DFT results

Formula; Space group; Case; Theory; Minimum over k of E_c(k) − E_v(k) in r2SCAN-based G0W0 [eV]; Lowest direct bandgap relative to the fundamental bandgap (one-shot GW from r2SCAN) [eV]
ZnCN2; I-4m2; -; G0W0@r2SCAN; 5.69; 0.62
CsScO2; Pna21; -; G0W0@r2SCAN; 5.88; 0.00
Sr2Mg3CdAs4; Cm; start: r²SCAN; G0W0@r2SCAN; 2.14; 0.00